DFT results

When Ba3MgIr2O9 (space group P-3m1) is calculated with r2SCAN, the r.m.s. amplitude of thermal vibration of O along the c-axis at T = 298 K is 0.082 angstrom and the O RMS displacement ⊥ c at 298 K is 0.082 angstrom. When Ba6O5F (space group C2/m) is calculated with r2SCAN, the r.m.s. amplitude of vibration of fluorine parallel to the a axis at 298 K is 0.122 angstrom, the rms displacement of F along the b axis at 298 K is 0.119 angstrom and the r.m.s. amplitude of thermal vibration of F along the c-axis at T = 298 K is 0.122 angstrom. We ran r2SCAN+U on SrWF6 (space group P-1) and found that its r.m.s. amplitude of vibration of strontium parallel to the a axis at 298 K is 0.121 angstrom, its rms displacement of Sr along the b axis at 298 K is 0.106 angstrom, its r.m.s. amplitude of thermal vibration of Sr along the c-axis at T = 298 K is 0.108 angstrom, its r.m.s. amplitude of vibration of tungsten parallel to the a axis at 298 K is 0.110 angstrom, its rms displacement of W along the b axis at 298 K is 0.097 angstrom and its r.m.s. amplitude of thermal vibration of W along the c-axis at T = 298 K is 0.093 angstrom. When Ag2Zn3F8 (space group C2/m) is calculated with r2SCAN, the r.m.s. amplitude of vibration of fluorine parallel to the a axis at 298 K is 0.172 angstrom, the rms displacement of F along the b axis at 298 K is 0.145 angstrom and the r.m.s. amplitude of thermal vibration of F along the c-axis at T = 298 K is 0.150 angstrom. We ran r2SCAN on CaPt3O6 (space group Cmmm) and found that its r.m.s. amplitude of vibration of oxygen parallel to the a axis at 298 K is 0.065 angstrom, its rms displacement of O along the b axis at 298 K is 0.066 angstrom and its r.m.s. amplitude of thermal vibration of O along the c-axis at T = 298 K is 0.072 angstrom. We ran r2SCAN on LiCuO (space group I4/mmm) and found that its r.m.s. amplitude of thermal vibration of Li along the c-axis at T = 298 K is 0.099 angstrom, its Li RMS displacement ⊥ c at 298 K is 0.115 angstrom, its r.m.s. amplitude of thermal vibration of Cu along the c-axis at T = 298 K is 0.114 angstrom, its Cu RMS displacement ⊥ c at 298 K is 0.091 angstrom, its r.m.s. amplitude of thermal vibration of O along the c-axis at T = 298 K is 0.094 angstrom and its O RMS displacement ⊥ c at 298 K is 0.081 angstrom. When CaLaMgAl2Si3O12(OH) (space group P21/m) is calculated with r2SCAN, the r.m.s. amplitude of vibration of calcium parallel to the a axis at 298 K is 0.092 angstrom, the rms displacement of Ca along the b axis at 298 K is 0.089 angstrom, the r.m.s. amplitude of thermal vibration of Ca along the c-axis at T = 298 K is 0.070 angstrom, the r.m.s. amplitude of vibration of lanthanum parallel to the a axis at 298 K is 0.070 angstrom, the rms displacement of La along the b axis at 298 K is 0.085 angstrom and the r.m.s. amplitude of thermal vibration of La along the c-axis at T = 298 K is 0.067 angstrom. We ran r2SCAN on Tl2Au4S3 (space group Pmmn) and found that its r.m.s. amplitude of vibration of sulfur parallel to the a axis at 298 K is 0.177 angstrom, its rms displacement of S along the b axis at 298 K is 0.144 angstrom and its r.m.s. amplitude of thermal vibration of S along the c-axis at T = 298 K is 0.143 angstrom. We ran r2SCAN on BaAuSF (space group Cmme) and found that its r.m.s. amplitude of vibration of barium parallel to the a axis at 298 K is 0.099 angstrom, its rms displacement of Ba along the b axis at 298 K is 0.101 angstrom, its r.m.s. amplitude of thermal vibration of Ba along the c-axis at T = 298 K is 0.104 angstrom, its r.m.s. amplitude of vibration of gold parallel to the a axis at 298 K is 0.118 angstrom, its rms displacement of Au along the b axis at 298 K is 0.137 angstrom and its r.m.s. amplitude of thermal vibration of Au along the c-axis at T = 298 K is 0.110 angstrom. When Ga2CrSbO8 (space group Cmmm) is calculated with r2SCAN+U, the r.m.s. amplitude of vibration of antimony parallel to the a axis at 298 K is 0.048 angstrom, the rms displacement of Sb along the b axis at 298 K is 0.062 angstrom, the r.m.s. amplitude of thermal vibration of Sb along the c-axis at T = 298 K is 0.052 angstrom, the r.m.s. amplitude of vibration of oxygen parallel to the a axis at 298 K is 0.070 angstrom, the rms displacement of O along the b axis at 298 K is 0.075 angstrom and the r.m.s. amplitude of thermal vibration of O along the c-axis at T = 298 K is 0.062 angstrom. We ran r2SCAN on gallium niobate (space group C2/m) and found that its r.m.s. amplitude of vibration of oxygen parallel to the a axis at 298 K is 0.088 angstrom, its rms displacement of O along the b axis at 298 K is 0.085 angstrom and its r.m.s. amplitude of thermal vibration of O along the c-axis at T = 298 K is 0.081 angstrom. When X2-Er2SiO5 (space group C2/c) is calculated with r2SCAN, the r.m.s. amplitude of vibration of oxygen parallel to the a axis at 298 K is 0.087 angstrom, the rms displacement of O along the b axis at 298 K is 0.087 angstrom and the r.m.s. amplitude of thermal vibration of O along the c-axis at T = 298 K is 0.090 angstrom. When strontium lanthanum gallate (space group I4mm) is calculated with r2SCAN, the r.m.s. amplitude of thermal vibration of Sr along the c-axis at T = 298 K is 0.064 angstrom, the Sr RMS displacement ⊥ c at 298 K is 0.079 angstrom, the r.m.s. amplitude of thermal vibration of La along the c-axis at T = 298 K is 0.060 angstrom, the La RMS displacement ⊥ c at 298 K is 0.081 angstrom, the r.m.s. amplitude of thermal vibration of Ga along the c-axis at T = 298 K is 0.082 angstrom and the Ga RMS displacement ⊥ c at 298 K is 0.054 angstrom. When Na6WP4 (space group P63mc) is calculated with r2SCAN, the r.m.s. amplitude of thermal vibration of Na along the c-axis at T = 298 K is 0.153 angstrom, the Na RMS displacement ⊥ c at 298 K is 0.141 angstrom, the r.m.s. amplitude of thermal vibration of W along the c-axis at T = 298 K is 0.094 angstrom, the W RMS displacement ⊥ c at 298 K is 0.088 angstrom, the r.m.s. amplitude of thermal vibration of P along the c-axis at T = 298 K is 0.119 angstrom and the P RMS displacement ⊥ c at 298 K is 0.113 angstrom. When Tb3CuSiS7 (space group P63) is calculated with r2SCAN, the r.m.s. amplitude of thermal vibration of Tb along the c-axis at T = 298 K is 0.089 angstrom, the Tb RMS displacement ⊥ c at 298 K is 0.082 angstrom, the r.m.s. amplitude of thermal vibration of Cu along the c-axis at T = 298 K is 0.129 angstrom, the Cu RMS displacement ⊥ c at 298 K is 0.087 angstrom, the r.m.s. amplitude of thermal vibration of Si along the c-axis at T = 298 K is 0.072 angstrom and the Si RMS displacement ⊥ c at 298 K is 0.081 angstrom. We ran r2SCAN+U on vanadyl selenite (space group P21/c) and found that its r.m.s. amplitude of vibration of oxygen parallel to the a axis at 298 K is 0.124 angstrom, its rms displacement of O along the b axis at 298 K is 0.096 angstrom and its r.m.s. amplitude of thermal vibration of O along the c-axis at T = 298 K is 0.092 angstrom.